1. HfMoN2 in P-6m2: GGA-PBEsol ρ × λ (directional average) 9.157 10⁻¹⁶ Ω m², ρλ figure of merit for basal-plane transport 8.377 10⁻¹⁶ Ω m², ρλ figure of merit for c-axis transport 11.25 10⁻¹⁶ Ω m², polycrystalline Poisson's ratio ν (Hill average) 0.313, aggregate compressional wave velocity V_P 6.419 km/s, shear sound speed (polycrystalline) 3.351 km/s
2. MoPd3 in I4/mmm: r²SCAN ρ × λ (directional average) 9.854 10⁻¹⁶ Ω m², ρλ figure of merit for basal-plane transport 7.754 10⁻¹⁶ Ω m², ρλ figure of merit for c-axis transport 21.50 10⁻¹⁶ Ω m², polycrystalline Poisson's ratio ν (Hill average) 0.319, aggregate compressional wave velocity V_P 5.542 km/s, shear sound speed (polycrystalline) 2.856 km/s
3. intermetallic TiAgAl2 in P4/mmm: r²SCAN ρ × λ (directional average) 13.73 10⁻¹⁶ Ω m², ρλ figure of merit for basal-plane transport 16.81 10⁻¹⁶ Ω m², ρλ figure of merit for c-axis transport 10.05 10⁻¹⁶ Ω m², polycrystalline Poisson's ratio ν (Hill average) 0.264, aggregate compressional wave velocity V_P 6.167 km/s, shear sound speed (polycrystalline) 3.491 km/s
4. ordered Ta0.5Nb0.5C in P-6m2: GGA-PBEsol ρ × λ (directional average) 7.106 10⁻¹⁶ Ω m², ρλ figure of merit for basal-plane transport 6.223 10⁻¹⁶ Ω m², ρλ figure of merit for c-axis transport 9.923 10⁻¹⁶ Ω m², polycrystalline Poisson's ratio ν (Hill average) 0.316, aggregate compressional wave velocity V_P 6.527 km/s, shear sound speed (polycrystalline) 3.385 km/s
5. intermetallic TaCo2Al in P4/mmm: r²SCAN ρ × λ (directional average) 8.588 10⁻¹⁶ Ω m², ρλ figure of merit for basal-plane transport 8.358 10⁻¹⁶ Ω m², ρλ figure of merit for c-axis transport 9.088 10⁻¹⁶ Ω m², polycrystalline Poisson's ratio ν (Hill average) 0.292, aggregate compressional wave velocity V_P 5.783 km/s, shear sound speed (polycrystalline) 3.134 km/s
6. ZrMoSi2 (zirconium molybdenum silicide) in R-3m, in the ZrTaSi2 lattice: GGA-PBEsol ρ × λ (directional average) 16.08 10⁻¹⁶ Ω m², ρλ figure of merit for basal-plane transport 12.54 10⁻¹⁶ Ω m², ρλ figure of merit for c-axis transport 36.96 10⁻¹⁶ Ω m², polycrystalline Poisson's ratio ν (Hill average) 0.348, aggregate compressional wave velocity V_P 5.654 km/s, shear sound speed (polycrystalline) 2.732 km/s
7. intermetallic TaCoNiAl in P4mm, in the TaRuNiAl lattice: GGA-PBEsol ρ × λ (directional average) 7.898 10⁻¹⁶ Ω m², ρλ figure of merit for basal-plane transport 7.226 10⁻¹⁶ Ω m², ρλ figure of merit for c-axis transport 9.703 10⁻¹⁶ Ω m²
8. HfWN2 (hafnium tungsten nitride) in P-6m2: GGA-PBEsol ρ × λ (directional average) 43.44 10⁻¹⁶ Ω m², ρλ figure of merit for basal-plane transport 31.67 10⁻¹⁶ Ω m², ρλ figure of merit for c-axis transport 169.3 10⁻¹⁶ Ω m², polycrystalline Poisson's ratio ν (Hill average) 0.233, aggregate compressional wave velocity V_P 6.313 km/s, shear sound speed (polycrystalline) 3.726 km/s